When WMoS₃Se (P3m1, trigonal) (uniaxial strain ε = +3.6% along [0001]) is calculated with rev-vdW-DF2 (remark: without LO-TO splitting), the highest Γ-point phonon frequency is 453 cm-1. When SrInFeF₆ (P3m1, trigonal) is calculated with r²SCAN, the minimum optical phonon frequency ω_min at the Γ point (imaginary modes negative) is -91.80 cm-1. When KTe (Pbam) (-0.8% biaxial strain in the (001) plane) is calculated with PBEsol (remark: without LO-TO splitting), the highest Γ-point phonon frequency is 148 cm-1. We ran SevenNet-0 (machine-learned potential) on Cu₂ZnIn₂Se₅ (Cm, monoclinic) and found that its VRH shear modulus G is 15.77 GPa, its VRH Young's modulus is 42.78 GPa, its max. Γ phonon freq. (computed cell) is 204.3 cm-1, its Poisson's ratio ν_H in the Hill approximation is 0.356, its longitudinal sound velocity v_l (polycrystalline) is 3.616 km s⁻¹ and its polycrystalline transverse sound velocity is 1.710 km s⁻¹. We ran r²SCAN on Cu₂InGaS₄ (I-4, tetragonal) (same cell size and shape as Cu₂InGaSe₄) and found that its average nearest-neighbour interatomic distance is 2.222 Å and its mean distance between the sulfur site and the 3 closest atoms is 2.352 Å. When AgCuCl6 (R-3) is calculated with r²SCAN, the ρ_calc is 3.550 g/cm^3, the average nearest-neighbour interatomic distance is 2.345 Å, the a is 6.178 Å, the c-axis length is 16.31 Å and the mean distance between the chlorine site and the 2 closest atoms is 2.401 Å. When SnMoO4 (I41md) is calculated with PBEsol+DMFT (remark: not the ground state), the calculated energy gap is 0.00 eV. We ran PBEsol on inverse perovskite Sc₃AlN and found that its heat of formation is -1.17 eV atom⁻¹.